First-principles data

crystal & symmetry & functional & remark & highest optical phonon frequency at Γ [1/cm] \\
\hline
In$_5$GaPAs$_5$ & P3m1, trigonal & GFN1-xTB (tight binding) & without LO-TO splitting & 324 \\